compound, symmetry, system, method, DOS near EF (about ±0.2 eV) [states/eV per atom]
Ta4Ir(110) surface, #87, 10.1 Å thick layer, HLE17, 1.192